| crystal | symmetry | system | method | remark | result |
|---|---|---|---|---|---|
| TaV3Au8 | Immm, #71 | - | HSE | - | mean density of states in a window of roughly ±0.4 eV centred on E_F 0.344 states/eV per atom; spin polarization near the Fermi level -21.47 %; max. atomic spin moment m_s 2.589 Bohr magnetons |
| Ir7Ge2Si2 | P3m1, #156 | - | LAK | - | mean density of states in a window of roughly ±0.4 eV centred on E_F 0.484 states/eV per atom |
| ordered Hf0.75Ti0.25P | P3m1, #156 | - | HSE | - | mean density of states in a window of roughly ±0.4 eV centred on E_F 0.238 states/eV per atom |
| BaPdAgBiSb | Pma2 | at 3 GPa | r²SCAN | - | mean density of states in a window of roughly ±0.4 eV centred on E_F 0.375 states/eV per atom |
| Ir7NiGe4 | C2/m, #12 | - | HSE | - | mean density of states in a window of roughly ±0.4 eV centred on E_F 0.382 states/eV per atom |
| AgNi3Cu2 | P-3m1, #164 | - | r²SCAN+rVV10 | - | mean density of states in a window of roughly ±0.4 eV centred on E_F 0.896 states/eV per atom; spin polarization near the Fermi level -58.50 %; max. atomic spin moment m_s 0.526 Bohr magnetons |
| Hf4TiSe8Te2 | P3m1, #156 | - | r²SCAN+rVV10 | - | mean density of states in a window of roughly ±0.4 eV centred on E_F 0.245 states/eV per atom |
| MgMnIn4Se8 | R3m, #160 | - | r²SCAN | not the ground state | mean density of states in a window of roughly ±0.4 eV centred on E_F 0.098 states/eV per atom; spin polarization near the Fermi level 92.97 %; max. atomic spin moment m_s 4.502 Bohr magnetons |
| Ti3VS3Se5 | P3m1 | -1.5% uniaxial strain along [1-100] | rev-vdW-DF2 | - | mean density of states in a window of roughly ±0.4 eV centred on E_F 0.491 states/eV per atom; spin polarization near the Fermi level -10.40 %; max. atomic spin moment m_s 0.720 Bohr magnetons; strain energy E_s 1.677 meV/atom; uniaxial stress (+ tensile, − compressive) -1.715 GPa |
| 4Hc-tantalum(IV) selenide | - | - | HSE06+D3(BJ) | - | mean density of states in a window of roughly ±0.4 eV centred on E_F 0.512 states/eV per atom |
| Nb2Re2Se5Te3 | P3m1, #156 | - | rev-vdW-DF2 | - | mean density of states in a window of roughly ±0.4 eV centred on E_F 0.774 states/eV per atom; spin polarization near the Fermi level 3.09 % |
| ZrNbGaC | P-6m2 | P-6m2 order with 33% unlike pairs | HSE | - | mean density of states in a window of roughly ±0.4 eV centred on E_F 0.267 states/eV per atom |